DFT results

We ran GGA-PBEsol on Li2 Rb2 Se1 Te1 (space group Imma) and found that its lowest optical phonon at the zone centre (negative if imaginary) is 55.21 cm⁻¹, its mean electronic relative permittivity is 4.415 and its long-wavelength refractive index (mean over directions) is 2.101.
We ran GGA-PBEsol on Ag1 Y3 Zn2 (space group P4/mmm) and found that its elastic constant C33 is 100.7 GPa, its elastic constant C44 is 41.26 GPa, its Drude plasma energy (mean over directions) is 3.176 eV, its Drude plasma energy (in the basal plane) is 3.362 eV, its Drude plasma energy (along c) is 2.767 eV and its resistivity times mean free path, ρλ (mean over directions) is 17.25 10⁻¹⁶ Ω m².
We ran GGA-PBEsol on As1 Au1 Ge1 (space group P3m1) and found that its lowest optical phonon at the zone centre (negative if imaginary) is 106.0 cm⁻¹.
When Ir2 Mg1 Y2 (space group Immm) (at p = 1.5 GPa) is calculated with GGA-PBEsol (remark: without LO-TO splitting), the top optical phonon is 341 cm⁻¹.
We ran MACE-MPA-0 (machine-learned potential) on Co3 Cr1 Ta6 V2 (space group Immm) and found that its shear modulus (Hill average) is 68.58 GPa, its Young's modulus (Hill average) is 186.6 GPa, its highest zone-centre vibration of the computed cell is 224.7 cm⁻¹, its energy of mixing from Ta2CrCo and Ta2VCo in the Fm-3m structure is 3.611 meV/atom, its Poisson's ratio (Hill average) is 0.360 and its longitudinal speed of sound in a polycrystal is 4.873 km/s.
We ran r²SCAN on TiAu4 (space group I4/m) (-0.75% uniaxial strain along [100]) and found that its volume is 16.9 Å³ per atom.
When Ge1 O1 Ti2 (space group R3̄m) is calculated with SevenNet-0 (machine-learned potential), the energy of formation is -1.41 eV per atom.
When Ag1 Au2 Zn1 (space group P4/mmm) (at p = 3 GPa) is calculated with HISS, the theoretical band gap is 0.00 eV.
We ran HSE on Au1 Mn1 Rh1 Ta1 (space group I4̄m2) and found that its theoretical band gap is 0.00 eV.
When Al1 Ga4 In1 P4 Sb2 (space group C2) is calculated with HSE, the mean distance from In to its 4 nearest neighbours is 2.642 Å and the mean distance from Al to its 4 nearest neighbours is 2.503 Å.
When Bi3 Sc6 Se2 Te1 (space group C2/m) is calculated with TM, the density of states within about 0.4 eV of the Fermi level is 0.512 states/eV per atom.
When Mo7 Ti1 (space group P4/mmm) (-3% (001) biaxial strain) is calculated with N12, the density of states within about 0.2 eV of the Fermi level is 0.523 states/eV per atom, the energy relative to the unstrained cell is 48.72 meV/atom and the mean in-plane stress, positive in tension is -17.08 GPa.
When CuZn2Ga (space group Pmm2) is calculated with GGA-PBEsol, the density of states within about 0.2 eV of the Fermi level is 0.237 states/eV per atom, the mean Fermi velocity is 9.685 10⁵ m/s, the shear modulus (Hill average) is 24.89 GPa, the Young's modulus (Hill average) is 69.01 GPa, the Drude plasma energy (mean over directions) is 7.427 eV and the resistivity times mean free path, ρλ (mean over directions) is 10.69 10⁻¹⁶ Ω m².
When Be1 S5 Zn4 (space group I4̄m2) (-1.2% (001) biaxial strain) is calculated with HISS, the volume is 18.2 Å³ per atom.
When C4 Si1 V2 W1 (space group P3m1) is calculated with HSE, the volume is 11.2 Å³ per atom.
We ran EAM (force field) on Ni5 Ta1 (space group F4̄3m) (under uniaxial strain of +2.4% in the [111] direction) and found that its lowest optical phonon at the zone centre (negative if imaginary) is -40.58 cm⁻¹.